Compound	Symmetry	System	Theory	Magnetization M [Bohr magnetons per atom]
PdNi7	#166	(11-20) surface, 3.8 Å film	DFT-PBEsol	0.70
Pt2Ni8Ga	C2/m	(110) surface, 10.4 Å film	HISS	0.70